Computed values

HISS predicts that a sheet of HfZrVS6 (P312) (1 layer) (remark: doubtful: the cells may be in different spin or electronic states, so their differences needn't come from the stated change) has a net magnetization of 0.11 μB/atom.
r2SCAN gives CsAgRuBr3Cl3 (P1) a net magnetization of 0.22 μB/atom.
LDA predicts that SrCo2PAs(100) surface (I4mm) (7.6-Å-thick slab) has a net magnetization of 0.00 μB/atom.
HSE12s predicts that the (11-20) surface of CoCuSn2 (P-6m2) (8.0 Å film) has a net magnetization of 0.46 μB/atom.
LDA predicts that Rb4IrO4(100) surface (I4/m) (8.2-Å-thick slab) (remark: not the ground state) has a net magnetization of 0.33 μB/atom.
LDA gives NbMoTi2O8 (C222) a net magnetization of 0.21 μB/atom.
HSE06 predicts that Zr2V2CuAg3Ga8 (Fmm2) has a net magnetization of 0.33 μB/atom.
HSEsol gives ZnVO3(001) surface (Pnma) (10.1-Å-thick slab) a net magnetization of 0.20 μB/atom.
PBEsol gives Pb2FeBiO6 (C2/m) (remark: not the ground state) a net magnetization of 0.30 μB/atom.
PBEsol predicts that Fe5Pt4Pd(110) surface (P2/m) (4.6-Å-thick slab) has a net magnetization of 1.70 μB/atom.
r2SCAN predicts that Ca3Zn5Ru2O12 (R32) has a net magnetization of 0.18 μB/atom.
HLE16 predicts that NiTa2O6(100) surface (P42/mnm) (4.7-Å-thick slab) has a net magnetization of 0.22 μB/atom.
TM predicts that ZrVSe4 (P2/m) has a net magnetization of 0.19 μB/atom.
HSE06 gives MoCo2(001) surface (Cmcm) (4.1-Å-thick slab) a net magnetization of 1.32 μB/atom.
SOGGA gives Pd2Co2Ni2SiGe2 (Pm) a net magnetization of 0.09 μB/atom.
HSE06 predicts that the (100) surface of Li2TlMnBr6 (P-1) (10.4 Å film) has a net magnetization of 0.40 μB/atom.
LDA gives a (0001) film of Li (about 15 Å thick, with Mn for the outermost Li) a net magnetization of 1.38 μB/atom.
r2SCAN gives RbKMn2Cl6 (Cmmm) a net magnetization of 1.00 μB/atom.
EV93 predicts that CoAs2O6 (P-31m) (remark: not the ground state) has a net magnetization of 0.33 μB/atom.
r2SCAN+SOC gives Ba2Mn3As2O2 (I4/mmm) (remark: not the ground state) a net magnetization of 1.11 μB/atom.
PBEsol gives a (100) film of Co3PtNi2 (about 11 Å thick (on the ordered crystal's own axes)) a net magnetization of 1.17 μB/atom.
r2SCAN gives ZrMoO4(110) surface (I41/amd) (8.8-Å-thick slab) a net magnetization of 0.33 μB/atom.
HSE06 predicts that CrRh2Co (I4/mmm) has a net magnetization of 1.41 μB/atom.
PBEsol gives Fe3Co3Ni(11-20) surface (R3m) (4.9-Å-thick slab) a net magnetization of 2.00 μB/atom.